Simulation summary

## AgMg (R-3m)
LDA results
lattice constant a: 2.982 Å
c: 13.54 Å
crystal density: 6.315 g/cm³
average nearest-neighbour interatomic distance: 2.839 Å
minimum atomic pair distance r_min: 2.839 Å
expt.: AgMg (beta', Pm-3m): density = 6.033 g/cm³ (single crystal, 300 K)

## ScSbSe2Te (R3m)
PBE+D3(BJ) results
remark: without LO-TO splitting
highest Γ-point phonon frequency: 254 1/cm

## Ga4InAlAs6 (Cm)
PBEsol results
minimum atomic pair distance r_min: 2.436 Å

## SnNi2LaSi (I4mm)
PBE results
lattice constant a: 4.273 Å
c: 10.27 Å